* spinel ZnSc2O4: r2SCAN meta-GGA enthalpy of formation -3.19 eV/atom
* CaBeGe in P63/mmc: DFT (PBEsol) D_calc 3.58 g/cm3, N(EF) 0.26 per eV per atom
* (001) KNaSb2Se4 surface in P2/c, no. 13: r²SCAN+rVV10 E_vac − E_VBM 4.92 eV
* BaMo4O8 in P-1: r2SCAN meta-GGA cell volume per atom 14.4 Å3/atom
* (11-28) Sc2SiBSe surface in P6_3/mmc, no. 194: r2SCAN meta-GGA WF 3.66 eV
* MgMoO4 in Pna21: r²SCAN+U compression modulus 58 GPa
* BeSiP2 in P-4m2, no. 115: GW (G0W0@r²SCAN) computed band gap 1.97 eV
* NaAuGa2Te4 in P1, no. 1: r²SCAN+rVV10 net spin moment 0.00 μB per atom
* ScTi2W2MoC6 in R3m, no. 160, spin-orbit: if heavy: Eliashberg theory (on r²SCAN's linear response, with PBEsol's spin-orbit correction) intrinsic coherence length ξ0 (r²SCAN, SOC-corrected where applicable) 70 nm, superconducting gap variation across the Fermi surface (r2SCAN, SOC-corrected where applicable) 85 %, r2SCAN λ⟨ω²⟩ with spin-orbit correction where applied 956 meV²
* (001) bismuth orthoborate surface in Cc, no. 9: r2SCAN meta-GGA surface energy σ 0.67 J m⁻²
* Ta2Pb2CS2 in R-3m, no. 166: vdW-DF3-opt2 net spin moment 0.00 μB per atom
* Sc4CN3 in Pm-3m, no. 221: G0W0@r²SCAN G0W0 quasiparticle lifetime of electrons 2 eV above the Fermi level 9.6 fs, G0W0 electron inelastic mean free path at 2 eV 7.0 nm, G0W0 electron inelastic mean free path at 5 eV 1.7 nm, hot-hole lifetime at 2 eV (G0W0) 3.6 fs, hole λ_inel (2 eV, G₀W₀) 0.8 nm
* CaAuTiNbO6 in R3, no. 146: G0W0@r²SCAN, before the exciton computed G₀W₀ quasiparticle gap (excitonic effects neglected) 2.87 eV
* ScTiNbB6 in R3m, no. 160: phonons alone in r²SCAN, at 300 K electron MFP at 300 K from r²SCAN 38.3 nm
* Er4HfAs2Se2S in Immm, no. 71: r²SCAN+rVV10 lowest principal plasma energy 3.85 eV, ratio of the two largest principal plasma energies (smaller/larger) 0.85, fraction of incident solar radiation absorbed by a flat surface 43 %, luminous transmittance in daylight (10 nm film) 72 %, plasmonic FOM (−Re ε/Im ε) at 633 nm 0.94, reflectance at 633 nm 54 %
* Bi2PTe3I2Br in Cm: HSE06 with spin-orbit coupling energy gap Eg from the HSE06 hybrid functional with spin–orbit interaction 0.46 eV, HSE06 spin splitting at the valence band maximum 207 meV, CB-edge spin splitting Δc from HSE06 251 meV, linear-in-k spin-splitting parameter of the conduction band edge from HSE06 2.90 eV Å, Rashba contribution to the spin texture at the conduction band edge (HSE06) 99 %, single-axis share of the spin texture at the conduction band minimum in HSE06 60 %
* Cs2CdGeTe4 in C2, (130) surface: r²SCAN+rVV10 surface energy σ 0.22 J m⁻²
* Ca2Mo2C3 in C2/m, no. 12: DFT (PBEsol) shear modulus G 59 GPa, elastic modulus 150 GPa
* (001) Fe5CoB2 surface in Pmmn, no. 59: r2SCAN meta-GGA surface energy σ 2.48 J m⁻²
* NaAlSiC2 in P3m1, no. 156, temperature: 300: Boltzmann equation in PET-MAD, on a structure that the potential relaxed and DFT didn't coherence fraction κC/κL at 300 K (MLIP, BTE) 1.00 %, four-phonon scattering fraction for heat-carrying phonons at 300 K (BTE, MLIP) 8.0 %, phonon mean free path at 50% cumulative lattice thermal conductivity at 300 K (BTE, machine-learning potential) 31.5 nm, 300 K lattice thermal conductivity (LTC) along a from the Peierls–Boltzmann equation using a machine-learned potential 31.19 W/(m K), κ_lat along the b axis at 300 K from the phonon Boltzmann equation with a machine-learned potential 31.19 W/(m K), κL along c at 300 K (MLIP-BTE) 5.46 W/(m K)
* Au2InSb in Pm, no. 6: r2SCAN meta-GGA enthalpy of formation -0.12 eV/atom
* HgCdTe2 in P-4m2, no. 115: r²SCAN+rVV10 cell volume per atom 34.7 Å3/atom
* HoBeB4 in Cmmm, no. 65: r2SCAN meta-GGA cell volume per atom 9.3 Å3/atom
* (01-12) B6TeO12 surface in R-3, no. 148: r2SCAN meta-GGA E_vac − E_VBM 8.56 eV
* RbMoSbO6 in Ima2, no. 46: HSE06 hybrid DFT computed band gap 3.91 eV
* orthorhombic beryllium silicon nitride in Pna2_1, no. 33: r²SCAN+rVV10 enthalpy of formation -1.46 eV/atom
* Sr2CaAlO4F in Fmmm, no. 69: r2SCAN meta-GGA D_calc 4.48 g/cm3, E_hull (compound itself excluded from the hull) 15 meV per atom, energy of cohesion 5.77 eV/atom
* Zn2SeS in R3m, temperature: 300: r2SCAN meta-GGA κL along c at 300 K (r2SCAN-BTE) 16.55 W/(m K)
* K2SiS4 in P-1, no. 2, temperature: 300: r2SCAN meta-GGA κL along c at 300 K (r2SCAN-BTE) 0.66 W/(m K)
* W5Ir2B14 in P2_1/m, no. 11: r2SCAN meta-GGA compression modulus 321 GPa
* CaSi4C4 in R-3m: r2SCAN meta-GGA enthalpy of formation -0.24 eV/atom
* Sr2TiGeO6 in P4/mmm, no. 123: r²SCAN+rVV10 cell volume per atom 11.4 Å3/atom